First-principles data

When the (01$\bar{1}$2) surface plane of Ho$_{2}$RuZn$_{3}$ (space group No. 166) is calculated with DFT (r2SCAN), the electron work function is 3.34 eV.